[r²SCAN + transition-state theory] H interstitial in 2:2:1 (In:Ga:Zn) amorphous In-Ga-Zn oxide, structure 8, 168 atoms per cell (remark: a learned potential made the glass; the activation energy is too high, to judge by measurements): log10 diffusion coefficient (cm²/s) of the defect with charge +1 at T = 100 °C = -15.2, log10 diffusion coefficient (cm²/s) of the defect with charge +1 at T = 200 °C = -12.3, log10 diffusion coefficient (cm²/s) of the defect with charge +1 at T = 300 °C = -10.5, log10 diffusion coefficient (cm²/s) of the defect with charge +1 at T = 400 °C = -9.2
[DFT (r2SCAN)] an O vacancy near the interface of SiO2 on the polar faces of 4H-SiC, 5.6 Å into the amorphous SiO2 from interface 2, the C face, (000-1), of 4H-SiC against SiO2, total charge 0, reaction: Si-Si + H2 → Si-H + H-Si (remark: one path at one site in one model; not checked against measurements): relative energy of the initial state (zero: separated neutral site and H2 gas molecule) = 0.02 eV, TS energy referenced to the separated reactants, neutral site and gas-phase H2 = 2.46 eV, FS energy referenced to the separated reactants, neutral site and gas-phase H2 = -0.42 eV
[optB88-vdW//rev-vdW-DF2] cleavage of SiH2Cl2* into SiHCl2* + H* on a NiSi2(111) slab terminated by Si and pre-covered by 1.7 PF3 per nm², 1.15 nm² surface supercell (remark: the same calculation in rev-vdW-DF2 missed its lab check on clean surfaces' barriers; an adsorbed state may be short-lived): forward barrier Ea,fwd, referenced to the adsorbed reactant = 0.51 eV, reverse activation barrier from the separately adsorbed products = 1.38 eV
[LAK on r²SCAN geometries] amorphous In-Zn oxide (In:Zn = 1:2), Zn atom (bonded to 4 O at 1.90 to 2.11 Å), defect-free, quenched sample 7 (remark: such values missed their lab check; a learned potential made the glass): ⁶⁷Zn C_Q = 27.5 MHz
[r²SCAN ΔSCF on r²SCAN+rVV10 geometries] clean C54-TiSi2(001) slab, N atom (bonded to 2 C and Sn; one of 2 alike) of intact adsorbed Sn(NMe2)4, adsorbate coverage of 0.64 per nm² (remark: not checked against measurements; the thin slab distorts; the surface is metastable, as it has a lower form; partly dissociated, with a bond stretched by over 18%; at best metastable, as a reacted form is lower): N 1s BE shift vs. N bonded to 2 C and Sn in Sn(NMe2)4(g) (WF of adsorbate-free surface added) = -1.80 eV, N 1s initial-state CLS (vs. N bonded to 2 C and Sn in gas-phase TDMASn, adsorbate-free surface work function added) = -0.02 eV, final-state (screening) part of the N 1s shift (relative to N bonded to 2 C and Sn in gaseous Sn(NMe2)4, after adding the adsorbate-free surface's work function) = -1.78 eV
[DD-PBE0 on HSE06 geometries] β-Ga2O3 (C2/m, monoclinic), substitutional Mg impurity at the Ga site neighboring a substitutional C impurity at the O site, charge 0, spin 1/2, on the O site with 3 Ga at a mean 1.91 Å and the Ga site with 6 O at a mean 2.00 Å, about C1 symmetry, nucleus: Ga with 3 O at 1.83 to 1.89 Å and 1 C at 1.93 Å, 1.93 Å from the atom with the most spin (remark: the isotropic part lacks core polarization): ⁶⁹Ga isotropic hyperfine coupling = -102 MHz, anisotropic part (A∥ − a_iso)/2 of the ⁶⁹Ga hyperfine interaction = 9.69 MHz
[hybrid DFT (HSE06)] Si dangling bond with three O back-bonds plus an added Br atom near the interface between SiO2 and Si(110), 4.3 Å deep in a-SiO2, measured from interface 2 (remark: one site in one model; the site was built around H, so may be tight; a lower structure may be missing; not checked against measurements): Br binding energy at fixed charge state q = 0 (free-atom reference, positive = bound) = 3.77 eV, E_bind (isolated Br atom reference, EF = E_VBM(Si), > 0 if bound) = 2.92 eV, bromine binding energy referenced to the free atom for a Fermi level in the middle of the silicon band gap (positive when bound) = 3.48 eV, BE relative to gas-phase atomic Br (EC − EF = 0 in Si, positive = favorable binding) = 3.77 eV
[harmonic transition-state theory on RPBE//rev-vdW-DF2] CH3CH2OH* → CH3CHOH* + H* on Rh(111) precovered with 3.0 CH2CHCH2/nm², 1.01 nm² surface supercell: common logarithm of the rate constant of the back reaction in s⁻¹ per site, at 300 °C and unit coverages = 8.7
[hybrid DFT (HSE06)] interstitial O near the interface of amorphous Al2O3 on amorphous In3GaZn2O8, 6.2 Å into the amorphous In3GaZn2O8 from interface 2, bonded to 1 In + 2 O at charge +2, bonded to 2 In + 1 Zn at charge -2 (remark: one site in one model; a metastable level; the glass itself may hold the carrier; the defect moves or rebonds away from this site; its depth differs with its charge; this method missed its lab check): Et − Ev (0/-1), a-In3GaZn2O8 = 2.02 eV, CTL (0/-1) depth below the a-In3GaZn2O8 CBM = 0.25 eV, Et − Ev (0/-1), a-Al2O3 = 2.48 eV, CTL (0/-1) depth below the a-Al2O3 CBM = 2.95 eV
[ωB97X-V] the product complex of the gas-phase ligand exchange WO(CH3)2F2 + Al(CH3)3 → WO(CH3)3F + Al(CH3)2F, singlet: aluminum–fluorine distance for the bond that the reaction forms = 1.79 angstrom, MBO(Al–F) for the bond formed during the reaction = 0.67
[optB86b-vdW on r²SCAN geometries] WSi2 (I4/mmm, tetragonal), vacancy-assisted Sb migration, replacing silicon, with a silicon-site vacancy as its partner (remark: not checked against measurements; may not be converged with the cell's size): binding energy of the solute–vacancy pair (positive values mean binding) = 1.01 eV
[LAK on r²SCAN geometries] amorphous In-Zn-O with In:Zn = 1:1, H atom (of a hydroxyl; nearest O at 1.013 and 1.52 Å; its O has In at 2.08 Å (which has 5 O), In at 2.32 Å (6 O), In at 2.39 Å (6 O)) at interstitial H (charge +1; as a hydroxyl; nearest metals Zn at 2.5 Å, In at 2.6 Å, In at 2.6 Å, In at 2.7 Å and In at 3.1 Å) (remark: such values missed their lab check, which had only other elements; a learned potential made the glass; includes a lasting rearrangement of the glass): ²H quadrupole coupling constant C_Q = 0.155 MHz, EFG asymmetry parameter η = 0.11
[r²SCAN on HSE06 geometries] baddeleyite (ZrO2), O vacancy neighboring a substitutional Ge impurity at the Zr site, charge +1, spin 1/2, on the O site with 3 Zr at a mean 2.09 Å, about C1 symmetry, nucleus: Zr with 7 O at 2.06 to 2.28 Å, 3.72 Å from the atom with the most spin (remark: this charge is never the stable one; the isotropic part lacks core polarization; in a test radical the isotropic part was over 25% off the all-electron value): axial hyperfine parameter b of ⁹¹Zr (defined by A∥ = a + 2b) = -0.71 MHz
[PBEsol with a finer k-mesh on r²SCAN+rVV10 geometries] shorted thin-film capacitor of wurtzite-structured Al0.67Sc0.33N(0001) with Ti-terminated TiN(111) as top and bottom electrodes, thickness 8 cation planes, minority-cation zigzag chains, B1 TiN at the film's in-plane lattice, abrupt single-domain model, top electrode's interfacial metal atoms all swapped for Pt, P pointing up, toward the top interface (remark: the same calculation in HSE06 missed its lab check; the electrode is strained by up to 5.6%; an electrode reconstructed): n-type SBH (polarization away from the interface) = 0.49 eV, electron barrier Φe at the interface with positive bound polarization charge = 1.97 eV, hole SBH at the interface on the tail side of the polarization vector = 2.40 eV, Φp (P pointing toward the interface) = 0.92 eV
[ωB97X-D3(BJ)] vapor-phase conversion of Ir(CH2CHCH2)(CO)3 into Ir(CH2CHCH2)(C2H5)I(CO)3 via CH3CH2I oxidative addition: Δ‡S at 298 K and 1 bar (singlet PES, referenced to separated reactants) = -168.0 J/(mol K), ZPE correction to the singlet barrier height measured from the isolated reactants = -3.4 kJ mol⁻¹
[hybrid DFT (HSE06)] Hf on Si's site near the interface of pseudomorphic Si0.75Ge0.25 on Si(001), 2.1 Å into the Si0.75Ge0.25 from interface 1, at a site bonded to 4 Si, Fermi level at the VBM of Si0.75Ge0.25, against hcp Hf and Si (remark: one site in one model; a hybrid's energy for a metal is a doubtful reference; not checked against measurements): formation energy, charge state 0 = 2.50 eV